LAK on r2SCAN geometries run on amorphous-phase InGaZnO4, O atom (bonded to 1 In, 2 Ga and 1 Zn; 2.70 Å from the defect) at an O vacancy (charge 0; the missing O was bonded to 1 In, 1 Ga and 1 Zn; nearest metals Zn at 1.6 Å, Ga at 1.9 Å, In at 1.9 Å, Ga at 2.6 Å and Ga at 3.0 Å) (remark: such values missed their lab check; a learned potential made the glass) finished: C_Q(¹⁷O) = -3.58 MHz